DFT results

## Au2InTe3 [Cc, no. 9], temperature: 300 K
r2SCAN+rVV10 results
cubic forces at classical thermal displacements percent of harmonic: 26
four phonon percent of heat carrying phonons scattering: 35
tunnelling percent of conductivity: 9

## BaV3O8 [P-1], at 600 K
r2SCAN+U results
cubic forces at classical thermal displacements percent of harmonic: 22
four phonon percent of heat carrying phonons scattering: 13
tunnelling percent of conductivity: 36

## Ca2TeO5 [C2/c, no. 15], temperature: 600 K
r²SCAN results
cubic forces at classical thermal displacements percent of harmonic: 19
four phonon percent of heat carrying phonons scattering: 12
tunnelling percent of conductivity: 25

## Rb2In2As2O [C2/m, no. 12], temperature: 300 K
r2SCAN+rVV10 results
cubic forces at classical thermal displacements percent of harmonic: 22
four phonon percent of heat carrying phonons scattering: 13
tunnelling percent of conductivity: 6

## ε-thulium(III) sulfide, temperature: 300 K
r²SCAN results
cubic forces at classical thermal displacements percent of harmonic: 18
four phonon percent of heat carrying phonons scattering: 6
tunnelling percent of conductivity: 2

## Ti7SiN8 [Fm-3m, no. 225], temperature: 300 K
r²SCAN results
cubic forces at classical thermal displacements percent of harmonic: 14
four phonon percent of heat carrying phonons scattering: 3

## Fr3Fe2Cl9 [P63/mmc, no. 194], temperature: 300 K
r2SCAN+U+rVV10 results
cubic forces at classical thermal displacements percent of harmonic: 24
four phonon percent of heat carrying phonons scattering: 13
tunnelling percent of conductivity: 16

## Ga2TeSeS [Cc], at 300 K
r2SCAN+rVV10 results
cubic forces at classical thermal displacements percent of harmonic: 18
four phonon percent of heat carrying phonons scattering: 13
tunnelling percent of conductivity: 1

## Y2MgTe4 [C2/m, no. 12], temperature: 300 K
r2SCAN+rVV10 results
cubic forces at classical thermal displacements percent of harmonic: 20
four phonon percent of heat carrying phonons scattering: 6
tunnelling percent of conductivity: 4

## Au2Ga2Se3S [C2], at 600 K
r²SCAN results
cubic forces at classical thermal displacements percent of harmonic: 30
four phonon percent of heat carrying phonons scattering: 25
tunnelling percent of conductivity: 25

## cerium thioborate [Pna21, no. 33], temperature: 300 K
r²SCAN results
cubic forces at classical thermal displacements percent of harmonic: 17
four phonon percent of heat carrying phonons scattering: 8
tunnelling percent of conductivity: 13

## KGdTe4 [P4/nbm, no. 125], temperature: 600 K
r2SCAN+rVV10 results
cubic forces at classical thermal displacements percent of harmonic: 30
four phonon percent of heat carrying phonons scattering: 10
tunnelling percent of conductivity: 17

## ordered Mg0.5Hg0.5Te [P-4m2, no. 115], temperature: 300 K
r2SCAN+rVV10 results
cubic forces at classical thermal displacements percent of harmonic: 26
four phonon percent of heat carrying phonons scattering: 35
tunnelling percent of conductivity: 5

## Cu2HgSnTeS3 [Cm], at 300 K
r²SCAN results
cubic forces at classical thermal displacements percent of harmonic: 24
four phonon percent of heat carrying phonons scattering: 30
tunnelling percent of conductivity: 6

## MgMnTiS4 [Imma, no. 74], temperature: 300 K
r²SCAN results
cubic forces at classical thermal displacements percent of harmonic: 21
four phonon percent of heat carrying phonons scattering: 9
tunnelling percent of conductivity: 14

## cobalt sulfate [Cmcm, no. 63], temperature: 600 K
r2SCAN+U results
cubic forces at classical thermal displacements percent of harmonic: 18
four phonon percent of heat carrying phonons scattering: 19
tunnelling percent of conductivity: 13

## TlAcI [R-3m], at 300 K
r2SCAN+rVV10 results
cubic forces at classical thermal displacements percent of harmonic: 21
four phonon percent of heat carrying phonons scattering: 13
tunnelling percent of conductivity: 4

## Na2Er2B2TeO10 [P21/c, no. 14], temperature: 600 K
r²SCAN results
cubic forces at classical thermal displacements percent of harmonic: 20
four phonon percent of heat carrying phonons scattering: 16
tunnelling percent of conductivity: 26

## CsErS2 [R-3m, no. 166], temperature: 600 K
r2SCAN+rVV10 results
cubic forces at classical thermal displacements percent of harmonic: 28
four phonon percent of heat carrying phonons scattering: 21
tunnelling percent of conductivity: 5

## calcium magnesium silicide [Pnma, no. 62], temperature: 300 K
r²SCAN results
cubic forces at classical thermal displacements percent of harmonic: 17
four phonon percent of heat carrying phonons scattering: 6
tunnelling percent of conductivity: 4

## MgRuO4 [P2/c, no. 13], temperature: 300 K
r²SCAN results
cubic forces at classical thermal displacements percent of harmonic: 15
four phonon percent of heat carrying phonons scattering: 6
tunnelling percent of conductivity: 5

## EuIr4In2Ge4 [I-42m, no. 121], temperature: 600 K
r²SCAN results
cubic forces at classical thermal displacements percent of harmonic: 23
four phonon percent of heat carrying phonons scattering: 9
tunnelling percent of conductivity: 12

## CsTbZnSe3 [Cmcm], at 600 K
r2SCAN+rVV10 results
cubic forces at classical thermal displacements percent of harmonic: 29
four phonon percent of heat carrying phonons scattering: 22
tunnelling percent of conductivity: 15

## magnesium tungstate [Pbcn, no. 60], temperature: 600 K
r²SCAN results
cubic forces at classical thermal displacements percent of harmonic: 20
four phonon percent of heat carrying phonons scattering: 8
tunnelling percent of conductivity: 20

## Ba4OI6 [P63mc, no. 186], temperature: 300 K
r2SCAN+rVV10 results
cubic forces at classical thermal displacements percent of harmonic: 21
four phonon percent of heat carrying phonons scattering: 11
tunnelling percent of conductivity: 23

## Na4Ga3Si3O12Cl sodalite, temperature: 600 K
r²SCAN results
cubic forces at classical thermal displacements percent of harmonic: 22
four phonon percent of heat carrying phonons scattering: 22
tunnelling percent of conductivity: 26

## MnSbSe4 [P2/m], at 600 K
r2SCAN+rVV10 results
cubic forces at classical thermal displacements percent of harmonic: 27
four phonon percent of heat carrying phonons scattering: 10
tunnelling percent of conductivity: 3

## ordered AlSb0.5P0.5 [P-4m2, no. 115], temperature: 300 K
r2SCAN+rVV10 results
cubic forces at classical thermal displacements percent of harmonic: 17
four phonon percent of heat carrying phonons scattering: 12
tunnelling percent of conductivity: 0.00

## Sm2Ta2O7Cl2 [C2/m], at 600 K
r²SCAN results
cubic forces at classical thermal displacements percent of harmonic: 19
four phonon percent of heat carrying phonons scattering: 9
tunnelling percent of conductivity: 17

## MnTaMoO6 [P42nm, no. 102], temperature: 600 K
r2SCAN+U results
cubic forces at classical thermal displacements percent of harmonic: 21
four phonon percent of heat carrying phonons scattering: 18
tunnelling percent of conductivity: 32

## Cs3Sr2USe6 [C2/m], at 300 K
r2SCAN+rVV10 results
cubic forces at classical thermal displacements percent of harmonic: 21
four phonon percent of heat carrying phonons scattering: 11
tunnelling percent of conductivity: 8

## calcite-type AlBO3 [R-3c], at 600 K
r²SCAN results
cubic forces at classical thermal displacements percent of harmonic: 16
four phonon percent of heat carrying phonons scattering: 7
tunnelling percent of conductivity: 5